Simulation summary

We ran rSCAN on hexagonal Hf4InC2As (space group P-6m2) and found that its density of states within about 0.2 eV of the Fermi level is 0.371 states/eV per atom. We ran HSE06 on tetragonal InTiTe2 (space group P4/mmm) and found that its density of states within about 0.2 eV of the Fermi level is 0.234 states/eV per atom, its spin polarisation near the Fermi level is 3.90 % and its largest spin moment on one atom is 1.623 μB. When tetragonal TaMoCo5Cu (space group P4/mmm) is calculated with PBEsol, the density of states within about 0.2 eV of the Fermi level is 0.571 states/eV per atom, the spin polarisation near the Fermi level is -7.74 %, the shear modulus (Hill average) is 135.6 GPa, the Young's modulus (Hill average) is 347.5 GPa, the elastic constant C11 is 394.2 GPa and the elastic constant C12 is 186.0 GPa. When TiRhPtCu (space group Pmmm) (at 4.5 GPa) is calculated with SG4, the density of states within about 0.2 eV of the Fermi level is 0.207 states/eV per atom and the mean Fermi velocity is 4.147 10⁵ m/s.